Simulation summary

crystal, system, method, zero-point energy [eV], lowest harmonic wavenumber ν̃_min [cm-1], max. harmonic vib. freq. [cm-1]
gaseous MoCl3Br2⁻, "triplet, anion of: dibromotrichloromolybdenum", ωB97X-D3(BJ), 0.153, 65, 426